Simulation summary

| Crystal | Space group | Method | DOS within ~0.2 eV of E_F [states/eV per atom] |
|---|---|---|---|
| Nb-Mo compound Nb5Mo3 | P4/mmm | HISS | 0.731 |